Calculated properties

According to r²SCAN, GaPtTi (space group P63/mmc) has a volume-normalised absorption cross-section of a small spherical particle in water over 400–700 nm of 16 μm²/μm³ and a volume-normalised absorption cross-section of a small spherical particle in water over 700–1350 nm of 4.6 μm²/μm³. According to r²SCAN, PtY2Si3 (space group P6/mmm) has a volume-normalised absorption cross-section of a small spherical particle in water over 400–700 nm of 13 μm²/μm³ and a volume-normalised absorption cross-section of a small spherical particle in water over 700–1350 nm of 4.9 μm²/μm³. According to r2SCAN+rVV10, LaAtBr (space group Cmcm) has a volume-normalised absorption cross-section of a small spherical particle in water over 400–700 nm of 8.9 μm²/μm³ and a volume-normalised absorption cross-section of a small spherical particle in water over 700–1350 nm of 12 μm²/μm³. According to r2SCAN+rVV10, Bi5SnCa2 (space group Cmmm) has a volume-normalised absorption cross-section of a small spherical particle in water over 400–700 nm of 14 μm²/μm³ and a volume-normalised absorption cross-section of a small spherical particle in water over 700–1350 nm of 2.3 μm²/μm³. According to r²SCAN, TiHf4Sc (space group C2) has a volume-normalised absorption cross-section of a small spherical particle in water over 400–700 nm of 12 μm²/μm³ and a volume-normalised absorption cross-section of a small spherical particle in water over 700–1350 nm of 4.9 μm²/μm³. According to r²SCAN, Pt4HfLa2Si3 (space group P-4m2) has a volume-normalised absorption cross-section of a small spherical particle in water over 400–700 nm of 15 μm²/μm³ and a volume-normalised absorption cross-section of a small spherical particle in water over 700–1350 nm of 8.9 μm²/μm³. According to r²SCAN, Ca3Cu2Au9 (space group Immm) has a volume-normalised absorption cross-section of a small spherical particle in water over 400–700 nm of 26 μm²/μm³ and a volume-normalised absorption cross-section of a small spherical particle in water over 700–1350 nm of 4.6 μm²/μm³. At the r²SCAN level, FeNp (space group Fd-3m) shows a volume-normalised absorption cross-section of a small spherical particle in water over 400–700 nm of 8.9 μm²/μm³ and a volume-normalised absorption cross-section of a small spherical particle in water over 700–1350 nm of 2.4 μm²/μm³. At the r²SCAN level, NaPdH2 (space group P4/mmm) shows a volume-normalised absorption cross-section of a small spherical particle in water over 400–700 nm of 48 μm²/μm³ and a volume-normalised absorption cross-section of a small spherical particle in water over 700–1350 nm of 8.6 μm²/μm³. According to r²SCAN, Zn2Ag3Ca3 (space group Cmcm) has a volume-normalised absorption cross-section of a small spherical particle in water over 400–700 nm of 29 μm²/μm³ and a volume-normalised absorption cross-section of a small spherical particle in water over 700–1350 nm of 3.7 μm²/μm³. At the r²SCAN level, Zr2NiSb2 (space group P63/mmc) shows a volume-normalised absorption cross-section of a small spherical particle in water over 400–700 nm of 15 μm²/μm³ and a volume-normalised absorption cross-section of a small spherical particle in water over 700–1350 nm of 5.8 μm²/μm³. At the r2SCAN+rVV10 level, Bi2ZnSrK2 (space group Pmc21) shows a volume-normalised absorption cross-section of a small spherical particle in water over 400–700 nm of 11 μm²/μm³ and a volume-normalised absorption cross-section of a small spherical particle in water over 700–1350 nm of 1.9 μm²/μm³. According to r²SCAN, VRu2Zn (space group Cmcm) has a volume-normalised absorption cross-section of a small spherical particle in water over 400–700 nm of 7.2 μm²/μm³ and a volume-normalised absorption cross-section of a small spherical particle in water over 700–1350 nm of 2.3 μm²/μm³. At the r²SCAN level, LaMg7Al5 (space group Imm2) shows a volume-normalised absorption cross-section of a small spherical particle in water over 400–700 nm of 9.9 μm²/μm³ and a volume-normalised absorption cross-section of a small spherical particle in water over 700–1350 nm of 2.5 μm²/μm³. At the r²SCAN level, Tl2AuMg3La3 (space group P-62m) shows a volume-normalised absorption cross-section of a small spherical particle in water over 400–700 nm of 21 μm²/μm³ and a volume-normalised absorption cross-section of a small spherical particle in water over 700–1350 nm of 5.6 μm²/μm³. According to r²SCAN, CuMgSi (space group Imm2) has a volume-normalised absorption cross-section of a small spherical particle in water over 400–700 nm of 9.5 μm²/μm³ and a volume-normalised absorption cross-section of a small spherical particle in water over 700–1350 nm of 7.0 μm²/μm³. According to r²SCAN, γ′-tetrairon nitride (space group Pm-3m) has a volume-normalised absorption cross-section of a small spherical particle in water over 400–700 nm of 14 μm²/μm³ and a volume-normalised absorption cross-section of a small spherical particle in water over 700–1350 nm of 6.0 μm²/μm³. According to r²SCAN, IrRuNiTi (space group Pmmm) has a volume-normalised absorption cross-section of a small spherical particle in water over 400–700 nm of 6.9 μm²/μm³ and a volume-normalised absorption cross-section of a small spherical particle in water over 700–1350 nm of 3.3 μm²/μm³. According to r²SCAN, GaAg2Sr4 (space group R-3m) has a volume-normalised absorption cross-section of a small spherical particle in water over 400–700 nm of 44 μm²/μm³ and a volume-normalised absorption cross-section of a small spherical particle in water over 700–1350 nm of 5.4 μm²/μm³. According to r²SCAN, Rh7Sb (space group Fm-3m) has a volume-normalised absorption cross-section of a small spherical particle in water over 400–700 nm of 11 μm²/μm³ and a volume-normalised absorption cross-section of a small spherical particle in water over 700–1350 nm of 2.4 μm²/μm³. According to r²SCAN, ETO (space group I4/mcm) has a volume-normalised absorption cross-section of a small spherical particle in water over 400–700 nm of 2.6 μm²/μm³ and a volume-normalised absorption cross-section of a small spherical particle in water over 700–1350 nm of 14 μm²/μm³. At the r²SCAN level, Pd4YCa3 (space group P4/mmm) shows a volume-normalised absorption cross-section of a small spherical particle in water over 400–700 nm of 38 μm²/μm³ and a volume-normalised absorption cross-section of a small spherical particle in water over 700–1350 nm of 4.0 μm²/μm³. According to r²SCAN, GaYBa (space group P4/nmm) has a volume-normalised absorption cross-section of a small spherical particle in water over 400–700 nm of 17 μm²/μm³ and a volume-normalised absorption cross-section of a small spherical particle in water over 700–1350 nm of 5.2 μm²/μm³. According to r²SCAN, RhMgCa (space group P-62m) has a volume-normalised absorption cross-section of a small spherical particle in water over 400–700 nm of 21 μm²/μm³ and a volume-normalised absorption cross-section of a small spherical particle in water over 700–1350 nm of 4.6 μm²/μm³. According to r²SCAN, Mg2ZrIn (space group P4/mmm) has a volume-normalised absorption cross-section of a small spherical particle in water over 400–700 nm of 18 μm²/μm³ and a volume-normalised absorption cross-section of a small spherical particle in water over 700–1350 nm of 5.9 μm²/μm³. At the r2SCAN+rVV10 level, Bi2In (space group P21/m) shows a volume-normalised absorption cross-section of a small spherical particle in water over 400–700 nm of 12 μm²/μm³ and a volume-normalised absorption cross-section of a small spherical particle in water over 700–1350 nm of 3.0 μm²/μm³. According to r²SCAN, AlRh2Y2 (space group C2/c) has a volume-normalised absorption cross-section of a small spherical particle in water over 400–700 nm of 16 μm²/μm³ and a volume-normalised absorption cross-section of a small spherical particle in water over 700–1350 nm of 5.3 μm²/μm³. At the r²SCAN level, Sn2AlHf6 (space group P-62m) shows a volume-normalised absorption cross-section of a small spherical particle in water over 400–700 nm of 16 μm²/μm³ and a volume-normalised absorption cross-section of a small spherical particle in water over 700–1350 nm of 4.0 μm²/μm³. According to r²SCAN, GaIn2Ir2 (space group Immm) has a volume-normalised absorption cross-section of a small spherical particle in water over 400–700 nm of 21 μm²/μm³ and a volume-normalised absorption cross-section of a small spherical particle in water over 700–1350 nm of 7.7 μm²/μm³. According to r²SCAN, Mo9Ta2 (space group C2/m) has a volume-normalised absorption cross-section of a small spherical particle in water over 400–700 nm of 9.7 μm²/μm³ and a volume-normalised absorption cross-section of a small spherical particle in water over 700–1350 nm of 4.0 μm²/μm³. According to r²SCAN, SnZn4Pd3La2 (space group P-4m2) has a volume-normalised absorption cross-section of a small spherical particle in water over 400–700 nm of 22 μm²/μm³ and a volume-normalised absorption cross-section of a small spherical particle in water over 700–1350 nm of 5.3 μm²/μm³. At the r²SCAN level, In3Cu7Y2 (space group P2/m) shows a volume-normalised absorption cross-section of a small spherical particle in water over 400–700 nm of 23 μm²/μm³ and a volume-normalised absorption cross-section of a small spherical particle in water over 700–1350 nm of 5.2 μm²/μm³.